Task: estimate the DFT-r2SCAN result for trigonal AlFeOs2 (space group P-3m1).
Answer: density 14.18 g/cm³, energy above competing phases 202 meV/atom, cohesive energy 6.16 eV/atom and states at Fermi level 0.63 per eV per atom

Q: What does DFT-r2SCAN give for orthorhombic Cu5Ir3 (space group Cmmm)?
A: The volume is 13 Å³ per atom.

Q: What does DFT-HSE06 give for tetragonal Co5Ge5LiMo4 (space group I-4)?
A: The calculated least direct gap is 1.43 eV.

Task: estimate the DFT-r2SCAN result for tetragonal GeNb3V2 (space group P42/mmc) (remark: the magnetic order is undecided).
Answer: net moment 0.0 μB per atom

Q: What does DFT-PBEsol give for cubic NiPd6Te (space group Fm-3m)?
A: The density is 11.51 g/cm³, the energy above competing phases is 94 meV/atom and the states at Fermi level is 1.42 per eV per atom.

Task: estimate the DFT-r2SCAN result for PdB (space group P-3m1).
Answer: energy of formation 0.0 eV per atom

Q: What does r2SCAN+U give for rhombohedral AgCoO6Se2 (space group R3)?
A: The net moment is 0.0 μB per atom.

Task: estimate the r2SCAN, harmonic result for cubic Ge6Rh7Y4 (space group Im-3m).
Answer: lowest optical phonon at Γ (negative if imaginary) by r2SCAN 74 cm⁻¹, highest phonon at Γ without the LO shift by r2SCAN 257 cm⁻¹, lowest phonon among the waves that double the cell (negative if imaginary) by r2SCAN 68 cm⁻¹, most imaginary phonon (negative, or 0 if there is none) by r2SCAN 0 cm⁻¹, top of the phonon spectrum by r2SCAN 257 cm⁻¹ and mean phonon frequency by r2SCAN 164 cm⁻¹